Calculated properties

We ran vdW-DF on IrCu (C2/m) (remark: doubtful: it includes the strain energy of another functional's geometry) and found that its formation energy is 0.18 eV per atom.
When ordered InP0.5Sb0.5 (010) (P21/m) (8.3-Å-thick slab) is calculated with WC (remark: doubtful: it includes the strain energy of another functional's geometry), the surface energy is 0.53 J/m².
When BaIn3Bi2 (C2/m) is calculated with HISS, the mean density of states in a window of roughly ±0.4 eV centred on E_F is 0.314 states/eV per atom.
We ran LDA on Ti2IrSi2 (P4/mbm) (remark: doubtful: it includes the strain energy of another functional's geometry) and found that its formation energy is -0.95 eV per atom.
We ran r2SCAN+D4 on strontium orthosilicate (001) (Fddd) (16.1-Å-thick slab) (remark: doubtful: it includes the strain energy of another functional's geometry) and found that its surface energy is 0.89 J/m².
When ZrTiMo2C4 (C2/m) is calculated with LDA, the mean density of states in a window of roughly ±0.2 eV centred on E_F is 0.334 states/eV per atom.
When Cs2SnCl4Br2 (I4/mmm) is calculated with PBEsol, the G_H is 6.11 GPa, the Hill-averaged Young's modulus is 15.44 GPa, the elastic stiffness c11 is 20.11 GPa, the elastic stiffness c12 is 5.26 GPa and the elastic stiffness c13 is 7.86 GPa.
When a neutral Be vacancy in BeCd3S2Te2 (R3m) (32-atom cell) is calculated with r²SCAN, the maximum host-atom displacement is 0.154 Å.